Computed values

Compound & Symmetry & System & Method & Remark & Valence band maximum below the vacuum level [eV] \\
\hline
hexagonal ScSH(11$\bar{2}$0) surface & P$\bar{6}$m2, hexagonal & 8.7 Å film & LDA & - & 5.34 \\
tetragonal BiCdBaF(100) surface & P4/nmm, tetragonal & 4.6 Å film & PBEsol & - & 3.34 \\
rhombohedral PbCsAs(010) surface & R3m, rhombohedral & 6.5 Å film & LDA & - & 3.27 \\
Pd2GeO6 & - & sheet & PBEsol & - & 7.84 \\
triclinic AgRb$_{2}$PS$_{4}$(100) surface & P$\bar{1}$, triclinic & 11.5 Å film & r2SCAN & - & 4.30 \\
ordered Cd$_{0.5}$Hg$_{0.5}$Te & - & (001)-cut slab, about 12 Å thick (on the ordered crystal's own axes), with S for the outermost Te & TASK & - & 4.93 \\
tetragonal MnNaRb$_{2}$F$_{6}$(100) surface & I4/mmm, tetragonal & 5.9 Å film & HISS & - & 8.00 \\
monoclinic Ba$_{2}$CN$_{2}$I$_{2}$(010) surface & C2/m, monoclinic & 11.9 Å film & vdW-DF2 & doubtful: the cells may differ in a second way, such as a distortion that only some of them made, so their differences needn't come from the stated change & 5.25 \\
V$_{2}$CuF$_{12}$ & - & two-dimensional (2D) nanosheet & HSE06 & - & 10.60 \\
tetragonal SnAgBaNaSe$_{4}$(100) surface & I$\bar{4}$, tetragonal & 14.8 Å film & r2SCAN & - & 5.64 \\
monoclinic RhBiBr$_{6}$ & C2, monoclinic & two-dimensional (2D) nanosheet, 3 layers & HSE06+D3 & - & 7.10 \\
ordered Mg$_{0.5}$Cd$_{0.5}$S & - & (010)-cut slab, about 13 Å thick, with Sn for the outermost Mg & MS1 & - & 3.86 \\
LiCl2 & P-1 & (100) surface, 7.0 Å film & PBEsol & - & 7.29 \\
SrLaGaO4 & I4mm & (100) surface, 5.8 Å film & HSE06 & - & 5.03 \\
RhSnTe & P21/c & (010) surface, 9.9 Å film & HISS+SOC & doubtful: the k-points may have missed a band edge, or a crossing of bands & 4.94 \\
orthorhombic Tl$_{2}$KBr$_{3}$(010) surface & Immm, orthorhombic & 13.1 Å film & HSE06 & - & 5.99 \\